compound & space group & theory & E_ads(N2, molecular) (MLIP energies and geometries) [eV] \\
\hline
intermetallic Lu2Zn17 (0001) & R-3m & PET-MAD & -0.55 \\
intermetallic ZrTi2Ga4 (101) & I4/mmm & PET-MAD & -0.89 \\
intermetallic Mn2Ga3 (121) & P4/m & PET-MAD & -0.94 \\